{"formula": "HfO2", "sg": "Pca21", "case": "C on O's site, on the O site with 4 Hf neighbours at a mean 2.18 Å, net spin 0 μB at charge +4 and 1 μB at charge +3, in a metastable form at charge +3", "xc": "HISS", "remark": "it has rearranged away from the named sites; from an extrapolated curve; such barriers missed their lab check, and real ones can be far lower", "classical capture barrier from the configuration-coordinate curves (electron capture at charge +4) [eV]": 0.08}
{"formula": "InGaZnO4", "sg": "P2/m", "case": "Al on Zn's site next to Li on Zn's site, with its cations ordered, net spin 1 μB at charge +1 and 0 μB at charge 0", "xc": "HISS", "remark": "such barriers missed their lab check, and real ones can be far lower", "classical capture barrier from the configuration-coordinate curves (electron capture at charge +1) [eV]": 0.68}
{"formula": "4H-SiC", "sg": "P63mc", "case": "arsenic-hydrogen pair (As_{Si}–H_{i}), Si k-site, spin moment 1 μB at q = +1, 0 μB at q = 0, not the ground-state structure at q = 0 but a metastable one", "xc": "HSE", "remark": "one charge is never the lowest (negative U); such barriers missed their lab check, and real ones can be far lower", "classical capture barrier from the configuration-coordinate curves (electron capture at charge +1) [eV]": 0.80, "Marcus capture barrier (electron capture at charge +1) [eV]": 0.59, "classical capture barrier from the configuration-coordinate curves (hole capture at charge 0) [eV]": 0.26, "Marcus capture barrier (hole capture at charge 0) [eV]": 0.21}
{"formula": "bixbyite In2O3", "sg": "Ia-3", "case": "As on O's site, net spin 0 μB at charge +3 and 1 μB at charge +2, in a metastable form at charge +3", "xc": "r²SCAN", "remark": "it has rearranged away from the named sites; a lower electronic state was found; one charge is never the lowest (negative U); one vibration describes it poorly; from an extrapolated curve; such barriers missed their lab check, and real ones can be far lower", "classical capture barrier from the configuration-coordinate curves (electron capture at charge +3) [eV]": 0.46, "Marcus capture barrier (electron capture at charge +3) [eV]": 0.22}
{"formula": "wurtzite GaN", "case": "zinc-vacancy pair (Zn_{Ga}–v_{N}), total magnetic moment 0 μB for q = +2 and 1 μB for q = +1", "xc": "r²SCAN", "remark": "one charge is never the lowest (negative U); from an extrapolated curve; such barriers missed their lab check, and real ones can be far lower", "classical capture barrier from the configuration-coordinate curves (electron capture at charge +2) [eV]": 0.32}
{"formula": "HfZrO4", "sg": "Pc", "case": "Si on Hf's site, net spin 1 μB at charge +1 and 0 μB at charge 0", "xc": "HISS", "remark": "it has rearranged away from the named sites; the host also self-traps holes; such barriers missed their lab check, and real ones can be far lower", "classical capture barrier from the configuration-coordinate curves (hole capture at charge 0) [eV]": 0.00, "Marcus capture barrier (hole capture at charge 0) [eV]": 0.00}
{"formula": "low quartz (SiO2)", "case": "vacancy-hydrogen pair (v_{Si}–H_{i}), total magnetic moment 1 μB for q = 0 and 0 μB for q = -1, metastable configuration at q = -1", "xc": "HSE", "remark": "such barriers missed their lab check, and real ones can be far lower", "classical capture barrier from the configuration-coordinate curves (electron capture at charge 0) [eV]": 1.06, "Marcus capture barrier (electron capture at charge 0) [eV]": 0.27, "classical capture barrier from the configuration-coordinate curves (hole capture at charge -1) [eV]": 1.12, "Marcus capture barrier (hole capture at charge -1) [eV]": 0.41}
{"formula": "2H-AlN", "case": "titanium substituting for aluminum, total magnetic moment 0 μB for q = +1 and 1 μB for q = 0", "xc": "HISS", "remark": "from an extrapolated curve; such barriers missed their lab check, and real ones can be far lower", "classical capture barrier from the configuration-coordinate curves (electron capture at charge +1) [eV]": 1.12}
{"formula": "monoclinic ZrO2", "sg": "P21/c", "case": "scandium substituting for zirconium, total magnetic moment 1 μB for q = 0 and 0 μB for q = -1", "xc": "HSE", "remark": "the same atoms are lower as another defect; the carrier changes its orbital on the way; the host also self-traps holes; from an extrapolated curve; such barriers missed their lab check, and real ones can be far lower", "classical capture barrier from the configuration-coordinate curves (hole capture at charge -1) [eV]": 0.05, "Marcus capture barrier (hole capture at charge -1) [eV]": 0.07}
{"formula": "diamond cubic Si", "sg": "Fd-3m", "case": "As on Si's site next to As on Si's site, net spin 0 μB at charge +2 and 1 μB at charge +1", "xc": "HISS", "remark": "the pair isn't bound at some charges; from an extrapolated curve; such barriers missed their lab check, and real ones can be far lower", "classical capture barrier from the configuration-coordinate curves (electron capture at charge +2) [eV]": 0.49}
{"formula": "cubic Y2O3", "sg": "Ia-3", "case": "antimony substituting for yttrium, on Y bonded to 6 O at 2.28 Å on average, magnetization 1 μB per cell at charge +1 and 0 μB per cell at charge 0", "xc": "HSE", "remark": "one charge is never the lowest (negative U); such barriers missed their lab check, and real ones can be far lower", "classical capture barrier from the configuration-coordinate curves (electron capture at charge +1) [eV]": 0.62, "Marcus capture barrier (electron capture at charge +1) [eV]": 0.48}
{"formula": "β-Ga2O3", "case": "rhodium substituting for gallium, on Ga bonded to 6 O at 2.00 Å on average, magnetization 2 μB per cell at charge +2 and 1 μB per cell at charge +1", "xc": "DD-r2SCAN", "remark": "the host also self-traps holes; such barriers missed their lab check, and real ones can be far lower", "classical capture barrier from the configuration-coordinate curves (hole capture at charge +1) [eV]": 0.00, "Marcus capture barrier (hole capture at charge +1) [eV]": 0.00}